DFT results

Crystal & Space group & Functional & Remark & Compression modulus [GPa] \\
\hline
orthorhombic FeCo$_4$Pd$_4$Pt & Pmm2 & EAM (force field) & - & 195 \\
monoclinic Zr$_5$Ti$_3$Cd$_4$Au$_4$ & Pm & PET-OMat-S (machine-learned potential) & - & 99 \\
tetragonal Ag$_2$BiSbF$_8$ & I4/mmm & r2SCAN & - & 85 \\
orthorhombic Tl$_2$HgSe$_2$ & Pbam & PBEsol & - & 19 \\
cubic Zn$_3$CuS$_4$ & P$\bar{4}$3m & PET-OMAD-S (machine-learned potential) & - & 78 \\
LaY3Au2 & P4/mmm & PBEsol & - & 54 \\
Cd3Zn2S2Te3 & Imm2 & Stillinger-Weber (force field) & - & 53 \\
Ru2TaVO8 & Imm2 & r2SCAN & - & 261 \\
Hg₄Zn₄SeSTe₆ & No. 8 & Stillinger-Weber (force field) & - & 51 \\
trigonal Ca$_6$CuPtAu & P312 & PET-MAD-S 1.6 (machine-learned potential) & - & 31 \\
monoclinic FeRuPd$_6$Ni$_4$ & C2/m & PBEsol & doubtful: it relaxed to a cell whose proportions differ from the given one's by over 8% & 203 \\
monoclinic In$_2$TeSe & P2/m & vdW-DF2 & - & 18 \\
tetragonal TiIr$_4$Al$_5$ & P4/mmm & MACE-MPA-0 (machine-learned potential) & - & 210 \\
monoclinic BaTeSe$_2$ & C2/c & PET-OMat-S (machine-learned potential) & - & 18 \\
cubic RhNiCuZn & F$\bar{4}$3m & MACE-MPA-0 (machine-learned potential) & - & 165 \\
Be2ZnCd2SSe4 & Cm & PET-OMat-S (machine-learned potential) & - & 57 \\